First-principles data

Q: What does r2SCAN meta-GGA give for Cs4RuO4 (No. 12)?
A: The bulk modulus B is 27 GPa.

Task: estimate the r2SCAN+rVV10 result for ordered In1.5Al0.5O3 (No. 206).
Answer: rigidity modulus 80 GPa and modulus of elasticity in tension 209 GPa

Task: estimate the r2SCAN meta-GGA result for ZrOTe (No. 129).
Answer: cell volume per atom 20.7 Å^3/atom

Task: estimate the r2SCAN meta-GGA result for the (210) surface of Ru2Be2Ga (P4/mbm).
Answer: workfunction 4.66 eV

Task: estimate the r2SCANh result for Sc3IrO6 (R-3).
Answer: theoretical minimum direct energy gap 3.48 eV, theoretical band gap with SOC 3.32 eV, D_calc 6.03 g/cm^3 and decomposition energy (negative if stable) 51 meV/atom

Task: estimate the HSE06 hybrid DFT result for AgMgGaSe3 (No. 21).
Answer: E_form -0.84 eV per atom

Measurements on ZrNiSn (F-43m) find a shear modulus of 85 GPa (half-Heusler, isotropic polycrystal, printed as c44, RUS) and a Young's modulus of 241.1 GPa (half-Heusler, polycrystal, nanoindentation).
Q: What does r2SCAN+rVV10 give for half-Heusler ZrNiSn (F-43m)?
A: The rigidity modulus is 83 GPa and the modulus of elasticity in tension is 207 GPa.

Q: What does HSE06 hybrid DFT give for Li5SbO5 (No. 12)?
A: The theoretical minimum direct energy gap is 5.27 eV.

Task: estimate the r2SCAN meta-GGA result for cubic GaMo4S8 (100).
Answer: ionization potential 5.28 eV

Q: What does r2SCAN+U give for Sr2Mn(PO4)(P2O7) (No. 14)?
A: The rigidity modulus is 42 GPa and the modulus of elasticity in tension is 104 GPa.

Q: What does r2SCAN meta-GGA give for SrPd4Sb2 (No. 136)?
A: The net magnetization is 0.00 μB per atom.

Task: estimate the HSEsol result for SnGe26Te27 (No. 225).
Answer: E_form -0.05 eV per atom